{"compound": "amorphous In-Ga oxide (In:Ga = 3:1)", "system": "O atom (neighbours Ga at 1.90 Å (which has 4 O), Ga at 1.96 Å (6 O), In at 2.08 Å (5 O)), defect-free, quenched sample 7, 1 eV broadening, energy scale calibrated to ZnO's measured peak", "method": "LAK with a full core hole on r²SCAN geometries", "remark": "such values missed their lab check; a learned potential made the glass", "oxygen K-edge photoabsorption onset (defined by σ reaching 0.25 Mb) [eV]": 531.35, "center of mass of the O K-edge XAS spectrum between 528 and 548 eV [eV]": 538.56, "O K-edge NEXAFS peak position (1st of 2) [eV]": 534.8, "O K-edge XAS peak position (peak 2 of 2) [eV]": 539.3}
{"compound": "diamond cubic silicon", "system": "B–Au complex (B(Si)–Au(Si)), net magnetization 1 μB (q = +1), 2 μB (q = 0)", "method": "HISS", "remark": "the spin is unsure; this method missed its lab check", "(+1/0) level relative to the valence band maximum [eV]": 0.32, "(+1/0) level's depth below the conduction band minimum [eV]": 1.10}
{"compound": "non-crystalline In-Zn oxide of metal composition In:Zn = 5:1", "system": "In atom (neighbours O at 2.05, 2.08, 2.10, 2.12 and 2.17 Å; nearest metal Zn at 3.13 Å; 2.7 Å from the defect) at an O vacancy (charge +2; the missing O was bonded to 4 In; nearest metals In at 2.3 Å, In at 2.7 Å, In at 2.7 Å, In at 2.8 Å and In at 3.4 Å)", "method": "HSE06 on r²SCAN geometries", "remark": "such values missed their lab check, which had only other elements; a learned potential made the glass", "QCC C_Q for In-115 [MHz]": 273, "asymmetry η_Q of the quadrupole coupling tensor": 0.54}
{"compound": "non-crystalline In-Zn oxide of metal composition In:Zn = 1:1", "system": "Zn atom (bonded to 4 O; 2.99 Å from the defect) at an O vacancy (charge 0; the missing O was bonded to 2 In and 2 Zn; nearest metals In at 1.4 Å, Zn at 1.7 Å, In at 2.6 Å, Zn at 2.7 Å and Zn at 3.0 Å)", "method": "r2SCAN", "remark": "not checked against measurements; a learned potential made the glass; it may ionize in a larger cell; with the core hole its sign may differ", "ΔE_B(Zn 1s, initial state) with respect to the pristine-film Zn average [eV]": -0.25, "Zn 1s binding energy shift in the initial-state approximation, relative to the same atom without the defect [eV]": 0.17}
{"compound": "electrochemical reduction of [As(C2O4)(OH)4]⁻(aq) to [As(C2O4)(OH)2]⁻(aq) + 2 H2O by 2 e⁻ and 2 H⁺", "system": "ligand, in any protonation state: oxalate", "method": "ωB97M-V/C-PCM//B3LYP-D4 with no outer waters", "remark": "the same calculation in ωB97M-V/SMD missed its lab check", "standard potential E° vs. SHE [V]": 0.44}
{"compound": "free-standing 2H-MoS2 monolayer with an adsorbed As atom", "method": "r²SCAN+rVV10 + SOC", "remark": "the same atoms are lower as another defect; such values missed their lab check", "(+1/0) level relative to the valence band maximum [eV]": 0.43, "(+1/0) level's depth below the conduction band minimum [eV]": 1.30, "CTL (+1/0) w.r.t. vacuum [eV]": -5.70, "(0/−1) level relative to the valence band maximum [eV]": 1.75, "(0/−1) level's depth below the conduction band minimum [eV]": -0.02, "CTL (0/-1) w.r.t. vacuum [eV]": -4.38}
{"compound": "thermal ALD of MoSi2 on Mo/Si-terminated tetragonal MoSi2(110) from MoF5, then SiH2I2", "system": "doses: 10 Pa for 2 s then 100 Pa for 10 s, with 5 s purges", "method": "a mean-field microkinetic model on optB88-vdW//rev-vdW-DF2 (worse than guessing on published processes)", "remark": "this model missed its lab check; growth from the precursor alone may be false; some by-products' volatility is assumed; self-limited growth; the outcome rests on a by-product's vapour pressure, which is very unsure", "net Mo atom uptake per ALD cycle at 200 °C [atoms/nm²]": 6.8, "net Si atom uptake per ALD cycle at 200 °C [atoms/nm²]": 14}
{"compound": "Al2O3(1-102) (α phase) with a fluorinated surface of 8.2 terminal and 8.2 bridging F per square nanometre", "system": "etch step *AlF + *O + HF(g) + HF(g) → *AlF-F + *O-H + HF(g), where F is shared with Al (HF splitting its H-F bond over AlF and O, with a second HF as the proton's relay), at a site with one Al that starts bonded to O at 1.83, O at 1.85, O at 1.88, O at 1.94, O at 2.00 and F at 1.93 Å, 1.22 nm² cell", "method": "r²SCAN+rVV10", "remark": "the surface is metastable, as it has a lower form", "highest occupied level of the slab relative to the vacuum level before reaction [eV]": -11.29, "vacuum-aligned LUMO level of the starting slab [eV]": -5.05}
{"compound": "transition state of the gas-phase addition MoO2(acac)2 + NH3 → Mo(NH2O)(acac)2(OH)", "system": "singlet path, step 1 of 2; acac: acetylacetonate", "method": "ωB97X-D3(BJ)", "scissile H–N bond distance [angstrom]": 1.03, "bond order (Mayer) of the H–N bond broken on going from reactants to products": 0.94, "r_H–O (bond formed during the reaction) [angstrom]": 2.13, "Mayer bond order for the hydrogen–oxygen bond established in the course of the reaction": 0.00, "r_N–O (bond formed during the reaction) [angstrom]": 3.69, "Mayer bond order for the nitrogen–oxygen bond established in the course of the reaction": 0.00}
{"compound": "InGaZnO4 (amorphous, low density, 5.53 g/cm³)", "system": "O atom (bonded to 1 In, 1 Ga and 1 Zn; to 1 In, 1 Ga and 2 Zn without the defect; 3.11 Å from the defect) at an O vacancy with one H 2.2 Å away (charge -1; as H on metal; the missing O was bonded to 2 In and 1 Ga; the metals nearest to the vacant site are In at 1.4 Å, In at 1.9 Å, Ga at 2.9 Å, Zn at 3.0 Å and Ga at 3.1 Å)", "method": "r2SCAN", "remark": "such values missed their lab check; a learned potential made the glass; it may ionize in a larger cell; metals trap two of the electrons, and in HSE06 such forms are almost never as stable as charge +1", "oxygen-17 quadrupolar coupling C_Q [MHz]": 3.86, "asymmetry η_Q of the quadrupole coupling tensor": 0.25}
{"compound": "HfCp(NMe2)3 adsorbed on bare wurtzite ZnO(10-10)", "system": "undissociated, 0.54 molecules/nm²", "method": "r²SCAN+rVV10", "remark": "not checked against measurements; partly dissociated, with a bond stretched by over 18%", "adsorption energy (negative if bound) [eV]": -3.02}
{"compound": "amorphous In-Ga oxide (In:Ga = 1:5)", "system": "O atom (bonded to 1 In and 2 Ga; 3.67 Å from the defect) at interstitial H (charge -1; as a hydroxyl; nearest metals Ga at 2.5 Å, Ga at 2.5 Å, Ga at 2.6 Å, Ga at 2.6 Å and Ga at 3.0 Å)", "method": "r2SCAN", "remark": "such values missed their lab check; a learned potential made the glass; metals trap two of the electrons, and in HSE06 such forms are almost never as stable as charge +1", "oxygen-17 quadrupolar coupling C_Q [MHz]": 4.78, "asymmetry η_Q of the quadrupole coupling tensor": 0.75}
{"compound": "reaction AlCpI* → Al(Cp)* + I* on Al-terminated Ni2Al3(10-11)", "method": "rev-vdW-DF2", "remark": "this method puts whole depositions too far uphill", "ΔE of reaction with adsorbates at infinite separation [eV]": -0.22}
{"compound": "amorphous mixed oxide of indium, gallium and zinc in the atomic proportions 10:1:1", "system": "O atom (bonded to 4 In; 3.42 Å from the defect) at an O vacancy with one H 2.6 Å away (charge -1; as H on metal; the missing O was bonded to 3 In; the metals nearest to the vacant site are In at 1.9 Å, In at 2.2 Å, In at 2.3 Å, In at 2.9 Å and Zn at 3.2 Å)", "method": "HSE06 on r²SCAN geometries", "remark": "such values missed their lab check; a learned potential made the glass; it may ionize in a larger cell; metals trap two of the electrons, and in HSE06 such forms are almost never as stable as charge +1", "oxygen-17 quadrupolar coupling C_Q [MHz]": 2.83}
{"compound": "CHF3 on GaN(0001) where each top Ga atom carries either OH (three in four) or H2O (one in four)", "system": "undissociated, 0.95 molecules/nm²", "method": "r²SCAN+rVV10", "remark": "the slab has an unscreened polarization field; the surface is metastable, as it has a lower form", "net QTAIM charge of the adsorbate [e]": -0.03, "ΔE_vac on adsorption [eV]": 0.49}
{"compound": "conversion of adsorbed Ir(acac)3 into adsorbed Ir(CH3C(O)CC(CH3)O)(acac)2 plus adsorbed H on Ir(211) covered beforehand with 5.5 CO per nm²", "system": "1.82 nm² cell, acac: acetylacetonate", "method": "harmonic transition-state theory on RPBE//rev-vdW-DF2", "remark": "may be too fast, as any rise to the separated fragments isn't counted; the reactant is unbound in this method, so this means little", "log10 of the forward rate constant in s⁻¹ at 200 °C": 3.2, "log10 of the forward rate constant in s⁻¹ at 300 °C": 4.9, "log10 of the forward rate constant in s⁻¹ at 400 °C": 6.2}
{"compound": "bare a-HfO2 surface", "system": "Cl atom (in Cl3Hf; bonded to Hf; Cl-Hf 2.35 Å) of reacted HfCl4 (split into Cl3Hf (on Hf and O) and Cl (on Hf)), adsorption density 0.84 nm⁻²", "method": "PBEsol ΔSCF on r²SCAN+rVV10 geometries", "remark": "not checked against measurements; one small patch, and a learned potential made the glass; other products may be lower", "E_B(Cl 2p3/2) − E_B(Cl 2p3/2, Cl bonded to Hf in HfCl4 gas) [eV]": -2.33}
{"compound": "c-boron arsenide", "system": "Mn replacing B, net magnetization 3 μB (q = +1), 4 μB (q = 0)", "method": "DD-r²SCAN", "remark": "may be a broken-symmetry spin state", "(+1/0) level relative to the valence band maximum [eV]": 0.09, "(+1/0) level's depth below the conduction band minimum [eV]": 1.79}
{"compound": "gaseous AgCp", "system": "name: (cyclopentadienyl)silver", "method": "binary-encounter-Bethe (BEB) theory on G0W0 levels//ωB97X-D3(BJ)", "remark": "not checked against measurements", "σ_max (total electron-impact ionization) [Å²]": 19.3, "electron energy at which the ionization cross section peaks [eV]": 72}
{"compound": "interstitial H in amorphous In-W oxide (In:W = 14:1)", "system": "156-atom sample no. 5", "method": "HISS + transition-state theory with r²SCAN prefactors", "remark": "a learned potential made the glass; the activation energy is too high, to judge by measurements on In-Ga-Zn oxides", "log10(D [cm²/s]) (q = +1, T = 100 °C)": -20.6, "log10(D [cm²/s]) (q = +1, T = 200 °C)": -16.4, "log10(D [cm²/s]) (q = +1, T = 300 °C)": -13.7, "log10(D [cm²/s]) (q = +1, T = 400 °C)": -11.8}
{"compound": "Si0.5Ge0.5(100)-(2×1), with one Cl on each dimer atom", "system": "surface Si atom (bonded to Si and 2 Ge, and to O of the adsorbate; 2.1 Å below the adsorbate-free surface's top heavy atom) beside reacted MoO2Cl2 (turned into Cl3MoO2 (with Cl from the slab, on Si)), coverage 0.82 per nm²", "method": "HSE06 ΔSCF on r²SCAN+rVV10 geometries", "remark": "its lab check passed, but had no case like this; one random arrangement of the alloy; other products may be lower", "BE(Si 2p3/2) relative to E_vac of the surface prior to adsorption (single-line experimental calibration) [eV]": 106.20, "XPS chemical shift of Si 2p3/2 from the substrate component [eV]": 0.76}
{"compound": "non-crystalline In-Zn oxide of metal composition In:Zn = 2:1", "system": "O atom (bonded to 3 In and 1 Zn; 2.73 Å from the defect) at an O vacancy holding one H (charge -1; as H on metal; the missing O was bonded to 3 In; nearest metals In at 1.9 Å, In at 2.0 Å, In at 2.7 Å, Zn at 3.0 Å and Zn at 3.1 Å)", "method": "HSE06 on r²SCAN geometries", "remark": "such values missed their lab check; a learned potential made the glass; it may ionize in a larger cell; metals trap two of the electrons, and in HSE06 such forms are almost never as stable as charge +1", "oxygen-17 quadrupolar coupling C_Q [MHz]": 4.72}
{"compound": "diamond (carbon)", "system": "Ge-vacancy complex (V(C)–Ge(C)), charge +1, spin 1/2, about C2h symmetry, nucleus: C with 4 C at 1.53 to 1.54 Å, 4.46 Å from the atom with the most spin, mean of 4 alike", "method": "r²SCAN on HSE06 geometries", "remark": "in a test radical the isotropic part was over 25% off the all-electron value", "isotropic ¹³C hyperfine coupling constant [MHz]": 3.68, "axial component b of the carbon-13 hyperfine tensor (A∥ = a + 2b) [MHz]": 0.83}
{"compound": "interstitial H defect near the a-Al2O3/β-Ga2O3 interface with (-201) orientation", "system": "0.2 Å into the β-Ga2O3 from interface 1, bonded to 1 O at charge +1, bonded to 3 Al at charge -1", "method": "HSE06", "remark": "one site in one model", "net spin moment, q = +1 [μ_B]": 0.00, "d_min of the H atom (bond to O, q = +1) [angstrom]": 0.980, "Q(H) from IAO analysis, charge state +1 [e]": 0.39}
{"compound": "a-HfO2/a-SiO2 stack", "system": "O atom (bonded to 2 Si at 1.67 to 1.68 Å and 1 Hf at 2.38 Å; 2.6 Å from the defect's centre; 1.5 Å into the amorphous SiO2 from the interface) at interstitial H (charge -1; 1.8 Å into the amorphous SiO2 from the interface) in a stack", "method": "HSE06", "remark": "one small model of the interface", "ground-state intrinsic atomic orbital charge q_IAO of O [e]": -0.88}
{"compound": "non-crystalline Ga-Zn oxide of metal composition Ga:Zn = 2:1", "system": "Ga atom (bonded to 4 O; 2.99 Å from the defect) at an O vacancy holding one H (charge -1; as H on metal; the missing O was bonded to 2 Ga and 1 Zn; nearest metals Zn at 1.8 Å, Ga at 1.8 Å, Ga at 2.4 Å, Ga at 3.0 Å and Ga at 3.2 Å)", "method": "r2SCAN", "remark": "not checked against measurements; a learned potential made the glass; it may ionize in a larger cell; metals trap two of the electrons; without the cell's charged background, about 0.2 eV higher per unit of positive charge; with the core hole its sign may differ", "ΔE_B(Ga 1s, initial state) with respect to the pristine-film Ga average [eV]": -0.35, "Ga 1s binding energy shift in the initial-state approximation, relative to the same atom without the defect [eV]": -0.06}
{"compound": "amorphous In-Ga oxide (In:Ga = 1:1)", "system": "O atom (bonded to 2 In and 1 Ga; 3.29 Å from the defect) at an O vacancy holding one H (charge +1; as H on metal; the missing O was bonded to 3 In and 1 Ga; nearest metals Ga at 1.9 Å, In at 2.3 Å, In at 2.6 Å, In at 2.7 Å and Ga at 3.6 Å)", "method": "r2SCAN", "remark": "such values missed their lab check; a learned potential made the glass", "oxygen-17 quadrupolar coupling C_Q [MHz]": 1.80, "asymmetry η_Q of the quadrupole coupling tensor": 0.38}
{"compound": "single Re atom on freestanding InSe monolayer with one Se vacancy in the top Se layer", "system": "at its adsorption site for approach from above, sheet supercell of 63 atoms", "method": "r²SCAN+rVV10", "absolute HOMO level on the vacuum scale, atom side [eV]": -5.67, "energy of the lowest unoccupied state referenced to the atom-side vacuum level [eV]": -4.93}
{"compound": "otherwise H-covered Ge(110)", "system": "reaction AsH2* + H* → AsH* + H2(g) (elimination from an adsorbed fragment; the group's H leaves with the other site's H) at two bonded surface atoms (Ge-AsH2 and Ge-H), 1.36 nm² cell", "method": "rev-vdW-DF2//r²SCAN+rVV10", "remark": "not checked against measurements", "E_a [eV]": 1.44, "ΔE‡_overall, largest rise from any state to a subsequent one, desorption step included [eV]": 1.55}
{"compound": "cubic boron nitride", "system": "H–C complex (H(i)–C(B)), charge -1, spin 1/2, about Cs symmetry, nucleus: C with 1 H at 1.03 Å and 2 N at 1.44 Å, part of the defect and with the most spin", "method": "DD-PBE0 on HSE06 geometries", "remark": "this charge is never the stable one", "isotropic ¹³C hyperfine coupling constant [MHz]": 559, "axial component b of the carbon-13 hyperfine tensor (A∥ = a + 2b) [MHz]": 43.1, "∫(ρ↑ − ρ↓) dV over the atom's Voronoi cell [electrons]": 0.447}
{"compound": "bare Pt(111) surface", "system": "ordered monolayer of the carboxylic acid C5H10O2 (R-COOH → RCOO* + ½ H2, R = butyl), grafting density 5 molecules/nm², 1 per simulation cell", "method": "r²SCAN+rVV10 on rev-vdW-DF2 geometries", "remark": "this kind of calculation missed its lab check; such changes were mostly too negative", "Φ_coated − Φ_uncoated [eV]": -2.24}
{"compound": "amorphous In-Ga-Zn oxide (In:Ga:Zn = 3:1:2)", "system": "In atom (bonded to 5 O; 3.41 Å from the defect) at an O vacancy (charge +2; the missing O was bonded to 1 In, 1 Ga and 1 Zn; nearest metals Zn at 1.8 Å, Ga at 2.0 Å, In at 2.6 Å, In at 3.3 Å and In at 3.4 Å)", "method": "r2SCAN", "remark": "not checked against measurements; a learned potential made the glass; the structure isn't a minimum in HSE06; without the cell's charged background, about 0.2 eV higher per unit of positive charge; with the core hole its sign may differ", "ΔE_B(In 1s, initial state) with respect to the pristine-film In average [eV]": 0.39, "In 1s binding energy shift in the initial-state approximation, relative to the same atom without the defect [eV]": -0.02}